gaseous CrO2(NEtMe)2 (name: bis(ethylmethylamido)dioxochromium) was studied in ωB97M-V//ωB97X-D3(BJ) (remark: not checked against measurements; the double hybrid and the other functionals disagree), where its vertical electron affinity equals 1.36 eV, its AEA equals 2.25 eV and its VDE (anion) equals 2.81 eV.
Within PBE0-D3(BJ)//ωB97X-D3(BJ), gaseous MoCl5(hmds) (name: (bis(trimethylsilyl)amido)pentachloromolybdenum) (remark: not checked against measurements) is found to have a vertical electron affinity of 3.53 eV, an AEA of 4.14 eV and a VDE (anion) of 4.29 eV.
gaseous Cr(CO)4(PH3) (name: tetracarbonyl(phosphine)chromium) was studied in PBE0-D3(BJ)//ωB97X-D3(BJ) (remark: not checked against measurements), where its vertical electron affinity equals 1.49 eV, its AEA equals 1.78 eV and its VDE (anion) equals 2.08 eV.
gaseous V(NtBu)H3 (name: (tert-butylimido)trihydridovanadium) was studied in PBE0-D3(BJ)//ωB97X-D3(BJ) (remark: not checked against measurements), where its vertical electron affinity equals 1.04 eV, its AEA equals 1.73 eV and its VDE (anion) equals 2.14 eV.